Calculated properties

[MACE-MPA-0 (machine-learned potential)] Ti2Co5Cu (I4/mmm): elastic-constant Debye temperature TD = 488.8 K
[PET-OMat-S (machine-learned potential)] Nb3GaN (Cmcm): elastic-constant Debye temperature TD = 424.5 K